DFT results

Within PBEsol, CdV2O6 [Amm2] (remark: without LO-TO splitting) is found to have an ω_max(Γ) of 1054 cm-1.